We ran ωB97M-V//ωB97X-D3(BJ) on gaseous CoO(OH) (name: hydroxooxocobalt) (remark: a ground state's spin is unsure; spin-contaminated) and found that its cation energy change on optimisation from the neutral molecule's geometry is -0.32 eV.
We ran ωB97M-V//ωB97X-D3(BJ) on gaseous Ni(CO)(PMe3) (name: carbonyl(trimethylphosphine)nickel) and found that its cation energy change on optimisation from the neutral molecule's geometry is -0.32 eV.
We ran ωB97M-V//ωB97X-D3(BJ) on gaseous CuCp(PH3) (name: (cyclopentadienyl)(phosphine)copper) and found that its cation energy change on optimisation from the neutral molecule's geometry is -0.15 eV.
We ran ωB97M-V//ωB97X-D3(BJ) on gaseous IrCp(PMe3) (name: (cyclopentadienyl)(trimethylphosphine)iridium) and found that its cation energy change on optimisation from the neutral molecule's geometry is -0.33 eV and its change in anion energy upon geometry optimization from the neutral structure is -0.29 eV.
We ran ωB97M-V//ωB97X-D3(BJ) on gaseous VCl3(OEt) (name: trichloro(ethoxo)vanadium) and found that its cation energy change on optimisation from the neutral molecule's geometry is -0.46 eV and its change in anion energy upon geometry optimization from the neutral structure is -0.62 eV.
When gaseous SnHI (name: hydridoiodotin) is calculated with ωB97M-V//ωB97X-D3(BJ), the cation energy change on optimisation from the neutral molecule's geometry is -0.15 eV and the change in anion energy upon geometry optimization from the neutral structure is -0.17 eV.
When gaseous SnH3Br (name: bromotrihydridotin) is calculated with ωB97M-V//ωB97X-D3(BJ), the cation energy change on optimisation from the neutral molecule's geometry is -0.36 eV.
We ran ωB97M-V//ωB97X-D3(BJ) on gaseous In(NCO)2 (name: bis(isocyanato)indium) and found that its cation energy change on optimisation from the neutral molecule's geometry is -1.04 eV and its change in anion energy upon geometry optimization from the neutral structure is -0.64 eV.
We ran ωB97M-V//ωB97X-D3(BJ) on gaseous Ru(allyl)I(CO) (name: (allyl)(carbonyl)iodoruthenium) and found that its cation energy change on optimisation from the neutral molecule's geometry is -0.34 eV and its change in anion energy upon geometry optimization from the neutral structure is -1.00 eV.
When gaseous MoCl4(NCMe)2 (name: bis(acetonitrile)tetrachloromolybdenum) is calculated with ωB97M-V//ωB97X-D3(BJ), the cation energy change on optimisation from the neutral molecule's geometry is -0.53 eV and the change in anion energy upon geometry optimization from the neutral structure is -0.34 eV.
We ran ωB97M-V//ωB97X-D3(BJ) on gaseous SnOI (name: iodooxotin) and found that its ΔE for cation relaxation from the neutral equilibrium structure to a rearranged structure is -2.05 eV and its change in anion energy upon geometry optimization from the neutral structure is -0.53 eV.
When gaseous Sn(OEt) (name: ethoxotin) is calculated with ωB97M-V//ωB97X-D3(BJ), the cation energy change on optimisation from the neutral molecule's geometry is -0.34 eV and the change in anion energy upon geometry optimization from the neutral structure is -0.13 eV.
We ran ωB97M-V//ωB97X-D3(BJ) on gaseous Mo(MeCp)(CO)2(NO) (name: dicarbonyl(methylcyclopentadienyl)(nitrosyl)molybdenum) and found that its cation energy change on optimisation from the neutral molecule's geometry is -0.35 eV and its change in anion energy upon geometry optimization from the neutral structure is -0.57 eV.
When gaseous SiMe(OEt)3 (name: triethoxy(methyl)silane) is calculated with ωB97M-V//ωB97X-D3(BJ), the cation energy change on optimisation from the neutral molecule's geometry is -0.57 eV.
When gaseous WCp (name: (cyclopentadienyl)tungsten) is calculated with ωB97M-V//ωB97X-D3(BJ) (remark: a ground state's spin is unsure; a structure keeps a stray imaginary mode; the ion may have a lower form), the cation energy change on optimisation from the neutral molecule's geometry is -0.05 eV.
We ran ωB97M-V//ωB97X-D3(BJ) on gaseous SiCl2(OMe) (name: dichloro(methoxo)silicon) and found that its cation energy change on optimisation from the neutral molecule's geometry is -1.40 eV and its change in anion energy upon geometry optimization from the neutral structure is -1.17 eV.